crystal & case & theory & remark & result \\
\hline
low-density a-InGaZnO4 model with ρ = 5.24 g·cm⁻³ & O atom (bonded to 2 Ga and 1 Zn; 2.74 Å from the defect) at an O vacancy (charge 0; the missing O was bonded to 1 Ga and 2 Zn; nearest metals Ga at 1.6 Å, Zn at 1.7 Å, Zn at 2.1 Å, Zn at 2.9 Å and Ga at 3.0 Å) & HSE06 on r²SCAN geometries & such values missed their lab check; a learned potential made the glass; includes a lasting rearrangement of the glass & nuclear quadrupole coupling constant C_Q of ¹⁷O 5.66 MHz \\
amorphous mixed oxide of indium, gallium and zinc in the atomic proportions 2:1:1 & O atom (bonded to 1 In, 1 Ga and 2 Zn at 1.88 to 2.48 Å), defect-free, quenched sample 1 & LAK on r²SCAN geometries & such values missed their lab check; a learned potential made the glass & nuclear quadrupole coupling constant C_Q of ¹⁷O 4.20 MHz \\
amorphous In-Ga-Zn oxide (In:Ga:Zn = 5:1:3) & O atom (bonded to 2 In and 2 Zn; 2.90 Å from the defect) at an O vacancy holding one H (charge -1; as H on metal; the missing O was bonded to 2 In, 1 Ga and 1 Zn; nearest metals In at 1.8 Å, In at 1.9 Å, In at 2.7 Å, In at 3.3 Å and Ga at 3.6 Å) & HSE06 on r²SCAN geometries & such values missed their lab check; a learned potential made the glass; it may ionize in a larger cell; metals trap two of the electrons, and in HSE06 such forms are almost never as stable as charge +1 & nuclear quadrupole coupling constant C_Q of ¹⁷O -1.87 MHz \\
amorphous mixed oxide of indium, gallium and zinc in the atomic proportions 1:1:4 & O atom (bonded to 2 In and 2 Zn; to 1 In and 3 Zn without the defect; 3.61 Å from the defect) at an O vacancy holding one H (charge -1; as H on metal; the missing O was bonded to 1 In and 3 Zn; nearest metals Zn at 1.6 Å, Zn at 1.8 Å, In at 2.0 Å, Zn at 2.1 Å and Zn at 3.5 Å) & LAK on r²SCAN geometries & such values missed their lab check; a learned potential made the glass; it may ionize in a larger cell; metals trap two of the electrons, and in HSE06 such forms are almost never as stable as charge +1 & nuclear quadrupole coupling constant C_Q of ¹⁷O -1.40 MHz \\
amorphous mixed oxide of indium, gallium and zinc in the atomic proportions 1:1:2 & O atom (bonded to 1 In and 2 Zn at 1.83 to 2.04 Å), defect-free, quenched sample 4 & r²SCAN with semicore states & such values missed their lab check; a learned potential made the glass & nuclear quadrupole coupling constant C_Q of ¹⁷O 2.91 MHz \\
indium gallium oxide (amorphous, 1 In per 1 Ga) & O atom (bonded to 1 In and 2 Ga; to 2 In and 2 Ga without the defect; 3.35 Å from the defect) at interstitial H (charge +1; as a hydroxyl; nearest metals In at 2.7 Å, In at 2.7 Å, Ga at 2.8 Å, In at 2.8 Å and In at 2.9 Å) & r2SCAN & such values missed their lab check; a learned potential made the glass; includes a lasting rearrangement of the glass & nuclear quadrupole coupling constant C_Q of ¹⁷O 4.10 MHz; electric field gradient asymmetry parameter 0.88 \\
amorphous In-Zn oxide (In:Zn = 2:1) & O atom (bonded to 3 In and 1 Zn; 3.08 Å from the defect) at an O vacancy (charge +2; the missing O was bonded to 3 In; nearest metals In at 2.2 Å, In at 2.4 Å, In at 2.6 Å, In at 3.2 Å and Zn at 3.3 Å) & HSE06 on r²SCAN geometries & such values missed their lab check; a learned potential made the glass; the sign means little, as η is near 1 & nuclear quadrupole coupling constant C_Q of ¹⁷O 2.90 MHz \\
amorphous mixed oxide of indium, gallium and zinc in the atomic proportions 1:3:6 & O atom (bonded to 1 In, 1 Ga and 2 Zn at 1.86 to 2.36 Å), defect-free, quenched sample 4 & LAK on r²SCAN geometries & such values missed their lab check; a learned potential made the glass; the sign means little, as η is near 1 & nuclear quadrupole coupling constant C_Q of ¹⁷O 1.68 MHz \\